Calculated properties

Compound; Space group; Case; expt.; Method; Remark; E_surf [J/m^2]
vanadium aluminum carbide MAX phase(10-10) slab; P6_3/mmc, #194; thickness t = 12.6 Å; -; PET-OMat-S (machine-learned potential); -; 2.9
TiGe2O6(001) slab; C2, #5; thickness t = 5.8 Å; -; MACE-MPA-0 (machine-learned potential); -; 1.3
AuInTe2(11-20) slab; P3m1, #156; thickness t = 4.5 Å; -; PBEsol; -; 0.2
simple cubic germanium(111) slab; -; thickness t = 9.2 Å; Ge (Fd-3m): surface energy 1.06 J/m² ((111) face); PBE; doubtful: it includes the strain energy of another functional's geometry; 0.8